Computed values

β-Si₃N₄, Re_Si, total magnetic moment 1 μB for q = +2 and 2 μB for q = +1 by r²SCAN + one-dimensional multiphonon theory with HSE06 coupling (remark: other routes probably dominate; such values missed their lab check badly, and real capture can be far faster) → direct nonradiative multiphonon hole capture cross section at T = 300 K, initial charge state +1 1.1e-21 cm²
Si0.5Ge0.5(100)-(2×1), with one Cl on each dimer atom, etch step (*Ge)(*GeCl)(*Si)SiCl + Cl2(g) → (*Ge)(*GeCl)SiCl2 + *SiCl (Cl2 breaking the Si-Si back bond), 1.22 nm² cell by RPBE//r²SCAN+rVV10 (remark: not checked against measurements; one random arrangement of the alloy) → adsorption energy before reaction (negative if bound) 0.12 eV, reaction energy from the separated reactants to the product -0.43 eV
H₃PO₄-promoted Si–N hydrolysis of the silicon nitride model cluster Si(NHSiH₃)₃-NH₂ in water, associative pathway, 3 additional explicit waters, etchant concentration 1 mol/L by ωB97M-V/C-PCM//B3LYP-D4 (remark: this method missed its lab check) → G(product complex) − G(separated reactants) at 25 °C -55.8 kJ mol⁻¹
Y in place of Hf at the head-to-tail 90° domain wall on (011) in polar orthorhombic (Pca21) HfO2, a twin that exchanges b and c, by the operation (a,c,b), charge -1, defect at (0, 0, 0) of the non-polar parent's cell, one defect per 74 Å² of wall, wall moving with oxygen staying in its cation tetrahedron by LDA on r²SCAN+rVV10 geometries (remark: not checked against measurements; the periodic cell distorts the wall's potential step; uncorrected for its images' field, which can attract the wall) → barrier to the wall stepping through the defect in the more favorable direction 0.021 eV, activation energy of the single wall step that crosses the defect, taken in the harder direction 0.193 eV, overall DW propagation barrier across the defect site (easier direction) 0.273 eV, highest overall energy barrier for domain-wall motion past the defect in the harder direction 0.314 eV
single Cr adatom on unpassivated Ti-terminated TiN(111) by transition-state theory on r²SCAN+rVV10 with rev-vdW-DF2's prefactor (remark: this method missed its lab check on barriers; the program warned about an electronic state; the slab's magnetism may be an artefact) → adatom hop rate per path along the easy diffusion direction at 25 °C 3.9e+10 s⁻¹, adatom hop rate per path along the easy diffusion direction at 100 °C 8.7e+10 s⁻¹
pseudomorphic Zn overlayer on Zr(0001) by r²SCAN+rVV10 (remark: this method missed its lab check on wetting; the slab's magnetism may be an artefact) → energy cost per film atom of growing monolayer 1 from strain-free bulk metal (negative when wetting is favoured) -0.19 eV, energy per atom to add ML 2, referenced to strain-free bulk metal 0.07 eV, energy per atom to add ML 3, referenced to strain-free bulk metal 0.07 eV, excess surface energy of the monolayer-covered substrate over the bare substrate, bulk-metal reference -0.34 J/m^2, mean adatom binding energy in the first ML, gas-phase atom reference (positive = bound) 1.88 eV, burial energy per atom of the first monolayer, below the substrate's top layer 0.19 eV
[VO₂F₂]⁻(aq), tetrahedral configuration, multiplicity 1 by B3LYP-D4/C-PCM with no outer waters → zero-point energy correction 27.0 kJ mol⁻¹, CN of V 4
freestanding ZnO thin film with (101̄0) orientation and 6 cation layers derived from the wurtzite structure (P63mc), 2×1 cell, with 1 × (3 O replaced by 2 N) on each face per 34 Å² cell by one-shot HSE06 on r²SCAN+rVV10 orbitals and geometries (remark: not checked against measurements; the k-mesh can miss a band edge) → E_ea relative to the bulk conduction-band edge (mean of both sides) 4.16 eV
the gas-phase dissociation ZrCl4(thf) → ZrCl4 + THF, thf: tetrahydrofuran by ωB97M-V//ωB97X-D3(BJ) (remark: not checked against measurements) → dissociation energy at 0 K 0.98 eV
amorphous SiOCN network in which 11% of the atoms are hydrogen (simulation cell Si₄₀O₄₀N₁₈C₁₀H₁₄), reaction Si-C + H2O → Si-OH + H-C of one molecule with one Si-C bond, at one 1.98 Å bond picked for a low transition state and for a low product, with the attacked Si bonded to 2 O, 1 N and 1 C, and the leaving C to 2 H and 2 Si at angles of 97°, 109° and 140° to the bond by transition-state theory on r²SCAN+rVV10 (remark: not checked against measurements; the glass is a bond-switching model; no tunnelling or back reaction) → log10 of the frequency factor in s⁻¹ at 900 °C, zero-point term included 12.8
dissociation of MoHCl₃ into MoHCl₂ and Cl in the gas phase by CCSD(T)//ωB97X-D3(BJ) (remark: not checked against measurements) → dissociation energy at 0 K 3.87 eV
(001)-(2×1) surface of Ge, clean away from the reaction site, reaction SiH2* → SiH* + H* (decomposition of an adsorbed fragment; the group's H moves to a surface Ge atom that is two bonds from its site) bridging the two atoms of one dimer (Ge and Sn), 2.56 nm² surface cell by rev-vdW-DF2//r²SCAN+rVV10 (remark: not checked against measurements; the surface rearranged as it relaxed) → energy of reaction 0.50 eV
Σ51 (117)[1-10] symmetric tilt grain boundary in bcc W by PBEsol + Landauer transport (remark: the same calculation in r2SCAN missed its lab check) → Sharvin-corrected specific resistance 1.01 fΩ m², average probability of electron reflection 49.1 %, ballistic Landauer conductance per unit area 0.4881 ×10¹⁵ S/m²
hydrolytic Zr–N bond cleavage with H₃O⁺ in acidic aqueous solution (oxidised zirconium nitride surface modelled as a Zr(OH)₃-NH₂ cluster), 1 M etchant, +3 explicit H2O, hydrolytic cleavage by r²SCAN-D4/SMD//B3LYP-D4 (remark: this method missed its lab check; the metal has fewer neighbors than in many solids, so may react far more easily than its film; the metal may hold too few waters; ωB97M-V's barriers on metals are below measured ones) → Gibbs free energy barrier at 25 °C (largest rise from the reactants or any preceding minimum) 49.0 kJ mol⁻¹, base-10 logarithm of the per-bond Eyring rate in s⁻¹ at 25 °C and an etchant concentration of 1 mol L⁻¹ 4.2
Rh5Ge3 (space group Pbam), r2SCAN structure, axes c < a < b by GGA-PBEsol → areal ballistic conductance for transport normal to the (001) plane 0.430 ×10¹⁵ S/m², areal ballistic conductance for transport normal to the (100) plane 0.392 ×10¹⁵ S/m², areal ballistic conductance for transport normal to the (010) plane 0.299 ×10¹⁵ S/m², areal ballistic conductance for transport normal to the (110) plane 0.371 ×10¹⁵ S/m², areal ballistic conductance for transport normal to the (101) plane 0.417 ×10¹⁵ S/m², areal ballistic conductance for transport normal to the (011) plane 0.421 ×10¹⁵ S/m²
beta-Ga₂O₃ (space group C2/m), Hᵢ-Zn_Ga pair, charge 0, on the Ga site with 4 O at 1.84 to 1.87 Å, atom: O with 2 Ga at 1.81 to 1.88 Å and 1 Zn at 1.91 Å, 1.9 Å from the defect by r²SCAN ΔSCF (remark: such values missed their lab check) → O 1s BE shift referenced to the same crystallographic site in the pristine host -0.68 eV, ΔE_B(O 1s) relative to the perfect-crystal O site average -0.56 eV, initial-state component of the oxygen 1s XPS chemical shift, referenced to the same crystallographic site in the defect-free host -0.66 eV, ΔE_B(O 1s) due to final-state effects (vs. the same site in the pristine host) -0.02 eV
InGaZnO4 (space group P2/m), W on In's site next to interstitial F, with its cations ordered, in its lowest form at each charge by HSE (remark: not checked against measurements) → ΔE^f (q = +2, E_F = E_v, hydrostatic, ΔV/V_0 = -1.5%) 194 meV, ΔE^f (q = +2, E_F = E_v, hydrostatic, ΔV/V_0 = +1.5%) -204 meV, change in defect formation energy at -2% biaxial strain in the (001) plane for charge state +2, with the Fermi level at the VBM -197 meV, change in defect formation energy at +2% biaxial strain in the (001) plane for charge state +2, with the Fermi level at the VBM 180 meV, strain-induced shift in formation energy for charge state q = +2 with E_F at the valence band maximum, uniaxial stress along [100], ε = -1% -62 meV, strain-induced shift in formation energy for charge state q = +2 with E_F at the valence band maximum, uniaxial stress along [100], ε = +1% 49 meV
a-SiO₂ with an OH site density of 4.1 sites/nm², acetic acid adsorbed, 1.45 nm² surface unit cell, gas-phase pressure of 10 Pa by transition-state theory on r²SCAN+rVV10 (remark: not checked against measurements; one patch of a glass that a learned potential made; the slab has a lower form) → log10 of the equilibrium site occupancy (fraction of sites) by the intact molecule at 250 °C, neglecting reactions -3.7
Ne–Ru pair (neutral atoms, isolated), lowest-energy electronic state found by scalar-relativistic r²SCAN → relative energy E_rel of the second-lowest vs. the lowest electronic configuration found at 0.2 Å 0.77 eV, relative energy E_rel of the second-lowest vs. the lowest electronic configuration found at 0.25 Å 0.72 eV, relative energy E_rel of the second-lowest vs. the lowest electronic configuration found at 0.3 Å 0.09 eV, relative energy E_rel of the second-lowest vs. the lowest electronic configuration found at 0.35 Å 0.30 eV, relative energy E_rel of the second-lowest vs. the lowest electronic configuration found at 0.45 Å 0.95 eV, relative energy E_rel of the second-lowest vs. the lowest electronic configuration found at 0.8 Å 0.84 eV
amorphous indium gallium zinc oxide with an atomic ratio of In:Ga:Zn = 3:2:1, O atom (neighbours In at 2.04 Å (which has 5 O), In at 2.07 Å (4 O), In at 2.25 Å (4 O); 3.54 Å from the defect) at an O vacancy (charge 0; the missing O was bonded to 2 In and 1 Ga; nearest metals In at 1.8 Å, In at 2.3 Å, Ga at 2.6 Å, Ga at 3.0 Å and Ga at 3.3 Å) by r²SCAN (remark: such values missed their lab check; a learned potential made the glass; it may ionize in a larger cell) → ¹⁷O C_Q 5.84 MHz, EFG asymmetry parameter η 0.54
C₂H₄(ad) → CH₂CH(ad) + H(ad) on β-Mo₂N(001) (Mo/N-terminated) by harmonic transition-state theory on optB88-vdW//rev-vdW-DF2 (remark: the same calculation in rev-vdW-DF2 missed its lab check on barriers) → log10 of the forward rate coefficient in s⁻¹ at 200 °C 7.8, log10 of the forward rate coefficient in s⁻¹ at 300 °C 8.7, log10 of the forward rate coefficient in s⁻¹ at 400 °C 9.4, base-10 logarithm of the per-site reverse rate constant in s⁻¹ at 300 °C and unit coverages 7.6, common logarithm of the reaction probability per molecule striking the surface from the gas at 300 °C 0.0
O2 adsorbed on bare In0.5Ga0.5As(110), coverage 0.69 per nm², intact by RPBE-D3//r²SCAN+rVV10 (remark: the same calculation in r2SCAN+rVV10 missed its lab check; the alloy is an ordered stand-in; a bond of the surface opens) → adsorbate binding energy E_b (more negative = stronger binding) -0.82 eV
gas-phase ion-pair formation e⁻ + Si(O)MeCl → Si(O)Me⁺ + Cl⁻ + e⁻ by B2GP-PLYP-D3(BJ)//ωB97X-D3(BJ) (remark: not checked against measurements) → reaction threshold energy from thermochemistry at 0 K 9.10 eV
clean (0001) surface of ruthenium, (cyclopentadienyl)tris(dimethylamido)hafnium adsorbed on a full inhibitor layer of benzenethiol (bound by PhSH → C6H5* + S* + ½ H2; 1.9 per nm²), less one molecule per cell,, 1.57 nm² supercell by rev-vdW-DF2//r²SCAN+rVV10 (remark: not checked against measurements) → E_ads of the molecule (negative = bound) -1.83 eV